{"formula": "InAgSn₈", "sg": "C222", "xc": "HISS", "theoretical band gap [eV]": 0.00}
{"formula": "MgZrN₂", "sg": "R-3m", "case": "external pressure of 5 GPa", "xc": "HSE06", "theoretical band gap [eV]": 1.97}
{"formula": "AuRhCuZn", "sg": "F-43m", "xc": "LDA", "theoretical band gap [eV]": 0.00}
{"formula": "CdPbGeO₄", "sg": "Pmc2₁", "case": "+1.6% biaxial strain parallel to (100)", "xc": "MN15-L", "theoretical band gap [eV]": 0.00}
{"formula": "Cs₂Rb₂OBr₂", "sg": "I4/mmm", "xc": "DD-RSH-CAM", "theoretical band gap [eV]": 4.14}
{"formula": "hexagonal ZrO", "sg": "P-62m", "xc": "revTPSS", "theoretical band gap [eV]": 0.00}
{"formula": "ZnIn₂TiO₆", "sg": "R3", "case": "uniaxially strained by -4.5% along [0001], zero transverse strain", "xc": "SCAN+rVV10", "theoretical band gap [eV]": 2.82}
{"formula": "Sc₂Co", "sg": "I4/mcm", "case": "constrained to the Nb₂Co lattice", "xc": "HSE06", "theoretical band gap [eV]": 0.00}
{"formula": "Sc₃As₂S", "sg": "Immm", "xc": "HSE06", "theoretical band gap [eV]": 0.00}
{"formula": "AsTeCl", "sg": "C2/m", "xc": "TASK", "theoretical band gap [eV]": 1.08}
{"formula": "LiTa3O8", "sg": "C2/c", "xc": "PBEsol", "theoretical band gap [eV]": 3.43}
{"formula": "ordered Sc₀.₅In₀.₅N", "sg": "C2/m", "case": "uniaxially strained by +2.4% along [001], zero transverse strain", "xc": "EV93", "theoretical band gap [eV]": 1.57}
{"formula": "Be₂Cd₂Se₃S", "sg": "Cm", "case": "constrained to the Be₂Zn₂Se₃S lattice", "xc": "DD-r2SCANH", "theoretical band gap [eV]": 3.47}
{"formula": "ZrSb₂O₆F₂", "sg": "P-3m1", "xc": "r2SCAN+D3(BJ)", "theoretical band gap [eV]": 2.98}
{"formula": "InAuCu2Sn8", "sg": "I4/mmm", "xc": "HSE12s", "theoretical band gap [eV]": 0.00}
{"formula": "NbSnS₂Se₂", "sg": "P-6m2", "case": "external pressure of 2 GPa", "xc": "LDA", "theoretical band gap [eV]": 0.00}